Crystal  Space group  Theory  B_0 [GPa]
Cd2Ge2P3As  C2, monoclinic  HSE06  71
FeCoRh2As4  Cc  PET-OMat-S (machine-learned potential)  150